At the HISS + one-dimensional multiphonon theory with HSE06 coupling level, Al on C's site in 4H-SiC (P63mc) (on the hexagonal site of C, net spin 2 μB at charge +1 and 1 μB at charge 0) (remark: the same atoms are lower as another defect; the spin is unsure; the carrier changes its orbital on the way; from an extrapolated curve; other routes probably dominate; such values missed their lab check badly, and real capture can be far faster) shows a direct multiphonon-emission cross section for conduction-band electron capture at room temperature, q = +1 of 3.3e-24 cm² and a direct NMP hole capture cross section, 300 K, charge state 0 of 1e-19 cm².